First-principles data

NiCu2Al (R-3m), +2.25% uniaxial strain along [0001] by EAM (force field) -> atomic volume 13 Å3/atom
intermetallic TiTaRuCu (#216), -0.8% equibiaxial strain in (001) by GGA-PBE -> atomic volume 15 Å3/atom
CoPdNi2 (I4/mmm) by EAM (force field) -> atomic volume 12 Å3/atom
niobium phosphide (NbP) (#109), P = 7.5 GPa by optB88-vdW -> atomic volume 16 Å3/atom
Zr4HfO10 (Immm), at 3 GPa by GGA-PBEsol -> atomic volume 11 Å3/atom
tungsten molybdenum oxide (WMoO$_{6}$) (#123), P = 7.5 GPa by GGA-PBEsol -> atomic volume 13 Å3/atom
tin silicide (SnSi$_{2}$) (#139) by r2SCAN+D3(BJ) -> atomic volume 19 Å3/atom
CCr$_{4}$N$_{4}$Ti (#156) by SevenNet-l3i5 (machine-learned potential) -> atomic volume 9 Å3/atom
aluminum gallium phosphide (AlGa$_{3}$P$_{4}$) (#215), -1.5% equibiaxial strain in (001) by PBE+D3(BJ) -> atomic volume 20 Å3/atom
Ge$_{4}$Si$_{3}$Sn (#115) by MACE-MPA-0 (machine-learned potential) -> atomic volume 23 Å3/atom
tantalum vanadium oxide (TaVO$_{4}$) (#113), ferromagnetic (100) planes stacked antiferromagnetically by GGA-PBEsol -> atomic volume 11 Å3/atom
GaIn$_{3}$Se$_{2}$Te$_{2}$ (#5), uniaxial strain ∥ [001]: -0.8% by r²SCAN -> atomic volume 31 Å3/atom